Calculated properties

When orthorhombic calcium bismuth tantalate is calculated with r2SCAN, the strongest Raman line is 786 cm-1, the strongest Raman line percent of area is 8, the strongest Raman line efficiency is 160 ×10⁻⁹ per cm per sr, the total Raman efficiency is 1900 ×10⁻⁹ per cm per sr and the mean electronic permittivity is 5.19.